compound  method  singlet–triplet gap (E<sub>T</sub> − E<sub>S</sub>) [kJ/mol]
gaseous Mo(CH3CH(CH3)O)(N(CH3)2)3  PW6B95-D3(BJ)//ωB97X-D3(BJ)  36.0